Calculated properties

formula & system & theory & remark & ¹¹⁹Sn isotropic hyperfine parameter [MHz] & ¹¹⁹Sn dipolar hyperfine coupling T (A∥ = a_iso + 2T) [MHz] \\
\hline
tetragonal rutile SnO2 & Ga incorporated on the Sn sublattice paired with Ta incorporated on the Sn sublattice, charge +1, spin 1/2, about Cs symmetry, nucleus: Sn with 6 O at 2.05 to 2.09 Å, 4.73 Å from the atom with the most spin, mean of 2 alike & PBEsol on HSE06 geometries & the isotropic part lacks core polarization & 34.9 & -0.27 \\